Simulation summary

| Compound | System | Method | Remark | Result |
|---|---|---|---|---|
| Σ67 (337)[1-10] symmetric tilt grain boundary in rock-salt TiC | - | RPBE | not checked against measurements | ideal work of separation 3.55 J m⁻² |
| Σ77 (645)[11-2] symmetric tilt grain boundary in CsCl-type RuAl | - | RPBE | not checked against measurements | ideal work of separation 3.60 J m⁻² |
| fcc Rh(111)/Rh(111) interface with 12.4 × 10¹⁴ N atoms/cm² between the two sides | listed from the bottom up, close-packed rows parallel, the two leads twinned | DFT (r2SCAN) | this method missed its lab check; an idealized interface; it has moments that may be an artifact | work of separation W_sep at the weakest plane 1.98 J m⁻² |
| the (109)[010] symmetric tilt grain boundary in C11b MoSi2 | - | RPBE | not checked against measurements | ideal work of separation 3.13 J m⁻² |